compound  symmetry  system  method  calculated band gap [eV]
Al3PSb2  I-4m2, #119  -4.5% equibiaxial strain in (001), other strain components zero  B3PW91  1.7
CoNi3  R-3m, #166  biaxially strained by +0.8% in the (0001) plane  HISS  0.0